Formula  Symmetry  System  Theory  Remark  Result
Al3PSb2  I-4m2  +2.25% shear strain between [001] and [100]  GGA-PBEsol  -  average nearest-neighbor distance 2.532 angstrom; shortest Sb–neighbor distance in the first coordination shell 2.624 angstrom; d_max from Sb to its first coordination shell 2.646 angstrom
ZrSiC2  R3m  under an applied pressure of 10 GPa  PET-MAD-S 1.6+D3(BJ) (machine-learned potential)  -  V/N 12.5 A^3/atom
ZrHf2C3  Immm  -  GGA-PBE  -  V/N 12.8 A^3/atom
TiTaIr2  P4/mmm  -  PET-OMat-S (machine-learned potential)  without LO-TO splitting  top zone-centre optical mode 285 1/cm
LiBGeO4  I-4  -  HSE06@PBE  -  calculated E_g 6.68 eV
CaC2-type LaC2  -  under an applied pressure of 4 GPa  GGA-PBEsol  -  (ρλ)_ab 13.54 10⁻¹⁶ Ω m²; out-of-plane (c-axis) ρλ product 9.623 10⁻¹⁶ Ω m²
defect chalcopyrite HgAl2Se4  -  -  DFT-LDA  -  calculated lowest direct band-gap energy E_dir 1.421 eV
ZnSiN2  R3m  -  GGA-PBEsol  -  C13 97.34 GPa; C33 371.3 GPa; C44 76.83 GPa; Voigt-Reuss-Hill Poisson ratio ν_VRH 0.287; isotropic aggregate V_P 8.017 km/s; isotropic aggregate V_S 4.384 km/s